Calculated properties

compound  method  remark  ΔE from the free atom to the saddle point for through-sheet diffusion [eV]  transition-state energy for crossing the sheet vs. ½ Br2 [eV]  ΔE_TS (permeation, pristine-sheet adatom reference) [eV]
one Br atom on free-standing graphene with a single C vacancy whose 3 rim atoms are replaced by N  r2SCAN+rVV10  r2SCAN+rVV10 missed the one such barrier measured; bonds of the sheet break open  5.44  6.60  6.18